Computed values

Calculations on a surface Pt atom (bonded to 9 Pt, and to 2 C of the adsorbate; 0.2 Å above the adsorbate-free surface's top heavy atom) beside intact adsorbed hexafluoroacetylacetone (enol) on adsorbate-free Pt(111) (coverage 0.94 per nm²) with r²SCAN ΔSCF on r²SCAN+rVV10 geometries (remark: its lab check passed, but had no case like this) yield a BE(Pt 4f7/2) relative to the Fermi edge with single-line experimental calibration of 71.62 eV, a ΔE<sub>B</sub>(Pt 4f7/2) relative to the substrate line of 0.56 eV, a Pt 4f7/2 BE shift from the substrate line (initial-state part only) of 0.23 eV and a Pt 4f7/2 final-state shift vs. the substrate line of 0.33 eV.